{"formula": "Y₂PdAg", "sg": "No. 225", "xc": "AM05", "N(E) within ~0.2 eV of EF [states/eV per atom]": 0.729, "mean carrier speed at the Fermi energy [10⁵ m/s]": 5.133}
{"formula": "PdPtFe₆", "sg": "No. 187", "xc": "TM", "magnetization M [μB/atom]": 2.21}